crystal	space group	case	method	remark	result
monoclinic HfO2	-	sulfur-magnesium pair (S_O–Mg_Hf), charge state +2, 3-fold coordinated O site, C1 symmetry	PBEsol at r²SCAN's lattice	-	average distance between the defect S atom and 2 neighboring O atoms 1.601 angstrom
amorphous In-Ga oxide (In:Ga = 1:1)	-	O atom (bonded to 1 In and 2 Ga; to 2 In and 1 Ga without the defect; 1.44 Å from the defect) at an O vacancy (charge +2; the missing O was bonded to 1 In and 2 Ga; nearest metals Ga at 1.9 Å, Ga at 2.1 Å, In at 2.4 Å, In at 3.4 Å and In at 3.6 Å)	LAK on r²SCAN geometries	such values missed their lab check; a learned potential made the glass	¹⁷O NMR quadrupolar coupling parameter C_Q 4.97 MHz
P-4m2 GaAlAs2 doped with 1.4×10²¹ cm⁻³ Si (12.5% of the Ga sites)	-	neutral dopants arranged periodically in an ordered alloy, fixed undoped r2SCAN cell, without spin-orbit interaction	HSE06 on r²SCAN geometries	this method missed its lab check	computed doping-induced band gap change between the host-like band edges -0.124 eV
diffusion of the interstitial O along the coincidence interface of NiAl(110) with Ta-terminated WC-type TaN(0001)	-	13:20 coincidence cell, rotation angle 16.1°, TaN strained by 1.5% and -0.6%	RPBE	the same calculation in r2SCAN missed its lab check; an idealized interface	segregation energy relative to the same defect in bulk NiAl (negative = favourable) -2.24 eV
amorphous phase of In-Ga-Zn-O with 5:1:6 cation stoichiometry	-	Zn atom (bonded to 3 O and 1 H; to 4 O without the defect; 1.74 Å from the defect) at an O vacancy holding two H (charge 0; as two H on metals; the missing O was bonded to 4 Zn; nearest metals Zn at 1.9 Å, Zn at 1.9 Å, Zn at 1.9 Å, Zn at 2.2 Å and Ga at 3.5 Å)	LAK on r²SCAN geometries	such values missed their lab check; a learned potential made the glass	⁶⁷Zn NMR quadrupolar coupling parameter C_Q -21.0 MHz
CuAu-I ordered InGaAs2	-	vacancy-mediated selenium diffusion on the arsenic sublattice, an ordered alloy, path: the lowest for long-range travel within one plane, charge +2	r2SCAN	the pair may not be bound; a rival form or path lies close; not checked against measurements	migration barrier at a hydrostatic volumetric strain of -1.5% 2.504 eV; migration barrier at a hydrostatic volumetric strain of +1.5% 2.385 eV; activation energy for migration under -2% biaxial strain in the (001) plane 2.723 eV; activation energy for migration under +2% biaxial strain in the (001) plane 2.148 eV; lowest migration barrier over all orientations with uniaxial stress along tetragonal [100] giving -1% strain 2.550 eV; lowest migration barrier over all orientations with uniaxial stress along tetragonal [100] giving +1% strain 2.412 eV
bixbyite In2O3	-	zinc-titanium pair (Zn_In–Ti_In), charge +1, spin 1/2, on the In site with 6 O at a mean 2.19 Å and the In site with 6 O at a mean 2.19 Å, about C1 symmetry, nucleus: Zn with 4 O at 1.98 to 2.13 Å, part of the defect, 2.68 Å from the atom with the most spin	r²SCAN on HSE06 geometries	a lower, rearranged state exists	⁶⁷Zn electric quadrupole coupling e²qQ/h -8.49 MHz; spin-up minus spin-down electron count in the atom's Voronoi cell 0.009 electrons
non-crystalline Ga2O3	-	O atom (bonded to 3 Ga; 3.33 Å from the defect) at an O vacancy (charge +2; the missing O was bonded to 4 Ga; nearest metals Ga at 2.1 Å, Ga at 2.1 Å, Ga at 2.3 Å, Ga at 2.4 Å and Ga at 3.1 Å)	HSE06 on r²SCAN geometries	such values missed their lab check; a learned potential made the glass	¹⁷O NMR quadrupolar coupling parameter C_Q 4.57 MHz
Pt2Si	I4/mmm	free-standing (112) nanofilm (thickness 1.22 nm), 6-monolayer film, J ∥ [1-10], 300 K	PBEsol on rescaled r²SCAN geometries	not checked against measurements	width-normalized ballistic conductance 6.63 G₀/nm; ballistic conductance per unit area 0.422 ×10¹⁵ S/m²; ratio of ballistic conductance per cross-sectional area to that of the bulk 0.779; σ/σ_bulk (same constant τ) 0.468
TiAl3	I4/mmm	vacancy-assisted vanadium migration, initial configuration V on Al site plus V(Al), ground-state pair has V shifted to the Ti site	optB86b-vdW on r²SCAN geometries	not checked against measurements; a lower, disordered structure isn't counted; an upper bound; activation energies built on it missed their lab check	activation energy for migration within the (001) plane 1.17 eV; upper bound on the migration barrier for three-dimensional diffusion 1.47 eV; energy of the highest solute–vacancy exchange transition state above the lowest-energy solute–vacancy pair 0.89 eV
amorphous Al2O3 with one added Au atom	-	net charge 0, mean of per-cell minimum-energy sites	HSE06 on r²SCAN geometries	not checked against measurements; a learned potential made the glass	incorporation energy relative to an isolated Au atom 0.23 eV
second intermediate in the aqueous cleavage of the Si-N bond of Si(OH)2F-NHSiH3 (a cluster model of silicon nitride) by OH⁻ with N(CH3)4⁺	-	3 further explicit waters, etchant at 1 mol/L, its parts already together, associative path; at this point: adduct	B3LYP-D4/C-PCM	-	r(Si–N_leaving) 2.036 angstrom
hydroxylated α-Al2O3(0001), with 15.3 bridging OH per nm²	-	gain peak (mostly the antisymmetric deformation of CH3 bonded to C) in the infrared difference spectrum (after less before, reacting groups only, field normal to the surface, 20 cm-1 line width) of the step O-H* + Ru(EtCp)2 → O-Ru(EtCp)* + EtCpH, 1.4 nm² cell	r²SCAN+rVV10	not checked against measurements; the product may have lower forms	infrared intensity per cell of a single line as high as the gain peak 8.2 km/mol
the reaction HCOOH* → HCOO* + H* on Ru(10-15) precovered with 1.2 dmpd per nm²	-	1.69 nm² cell, dmpd: 2,4-dimethylpentadienyl	optB88-vdW//rev-vdW-DF2	the same calculation in rev-vdW-DF2 missed its lab check on clean surfaces' barriers; the clean surface's cell may differ in width	transition-state energy relative to that on the clean surface, both referenced to the gas phase -0.06 eV
amorphous phase of In-Ga-Zn-O with 3:1:1 cation stoichiometry	-	O atom (bonded to 4 In at 2.14 to 2.24 Å), quenched, defect-free, sample ID 6	LAK on r²SCAN geometries	such values missed their lab check; a learned potential made the glass	¹⁷O NMR quadrupolar coupling parameter C_Q -1.68 MHz
chlorine-covered (100) face of Si0.5Ge0.5 (2×1 phase, one Cl bound to each dimer atom)	-	band of the Si-Cl stretch of Cl bonded to Si (4 modes per cell), cell area 1.2 nm²	PBEsol	not checked against measurements; one random arrangement of the alloy	integrated IR absorption intensity per cell, polarised along the surface normal 54 km/mol